Computed values

According to optB88-vdW, a hexagonal VMoN₂(112̄0) slab in P6̄m2 (6.9 Å thick film) has a theoretical band gap of 0.00 eV.
According to PBE+D3(BJ), monoclinic ordered In₀.₇₅Ga₀.₂₅Se₀.₇₅S₀.₂₅ in Cm has a theoretical band gap of 0.51 eV.